First-principles data

[PET-MAD-S 1.6+D3(BJ) (machine-learned potential)] SrBiSe2F (P4/nmm) (remark: doubtful: the cell is unstable against strain in DFT): elastic tensor component C44 = 9.34 GPa, Poisson's ratio νH in the Hill approximation = 0.336
[PBEsol] VTaNbC3 (P3m1), Hf substituting for V (site 1 of 2), 25% Hf: density of states within about 0.4 eV of the Fermi energy = 0.378 states/eV per atom
[r²SCAN+SOC] V2WSi6(001) surface (C222), thickness t = 12.7 Å: surface formation energy = 2.1 J/m2
[MS1] L12 Pt3In, Ir_Pt defect, site fraction 1/24: density of states within about 0.4 eV of the Fermi energy = 0.669 states/eV per atom
[LDA] Ga2GeO5 (Pnnm), Cd_Ga defect (6-fold site), site fraction 1/8 (remark: doubtful: it includes the strain energy of another functional's geometry): substitutional energy = 4.0 eV
[HISS] Y2Te3(001) surface (Fddd), thickness t = 6.4 Å (remark: doubtful: it includes the strain energy of another functional's geometry): surface formation energy = 0.4 J/m2
[PBEsol+DMFT] FeCo2Ga (Fm-3m), Mn_Fe defect, site fraction 1/8: largest screened d-shell local moment in the paramagnetic phase = 3.445 Bohr magnetons, largest instantaneous d-shell magnetic moment = 3.627 Bohr magnetons
[HSE06] δ-Pd2Al3 (P-3m1), (11-20) surface, 6.3 Å film: calculated energy band gap = 0.0 eV